Calculated properties

Calculations on monoclinic LiNbSe3 (Cc, monoclinic) with r²SCAN shifted to the HSE06 gap yield a computed energy difference ΔE (absorption onset minus band gap) of 0.11 eV and an α_direct at λ = 589 nm of 23 per μm. With GW (G₀W₀@r²SCAN), we obtain for Mg4NiO5 (C2/m) a separation of the spin-resolved valence band edges E_v↑ and E_v↓ of 0.22 eV and an energy separation between the spin-up and spin-down conduction band minima of 0.49 eV. Calculations on tetragonal CaLa2MgFe (P4/mmm, tetragonal) with r²SCAN + SOC yield a MAE per unit volume of -0.29 MJ/m³ and a magnetocrystalline anisotropy (MCA) of -0.28 meV per magnetic atom. Calculations on PtAuSbO6 (C2/c) with DFT (r2SCAN) yield a mean atoms-in-molecules (AIM) charge on Pt of 1.68 e, a mean atoms-in-molecules (AIM) charge on Au of 1.31 e, a mean atoms-in-molecules (AIM) charge on Sb of 2.99 e and a mean atoms-in-molecules (AIM) charge on O of -1.00 e. With r²SCAN+U, we obtain for orthorhombic Eu2ZnP2 (Cmc21, orthorhombic) a paramagnetic Curie–Weiss temperature of 30 K. With r²SCAN+rVV10, we obtain for 1L-PbI2/1L-TiNBr an interface dipole of -0.002 eV. Calculations on tetragonal Co3Ir (I4/mmm, tetragonal) with r²SCAN + SOC yield an orbital moment per Ir atom (M ∥ c) of 0.132 Bohr magnetons and an Ir orbital magnetic moment (spin quantization axis along a) of 0.136 Bohr magnetons. With DFT (r2SCAN), we obtain for hexagonal ScIr3B2 (P6/mmm, hexagonal) a principal EFG component V_zz at the Ir site of 5.88 ×10²¹ V/m² and an electric field gradient asymmetry η at the iridium nucleus of 0.96.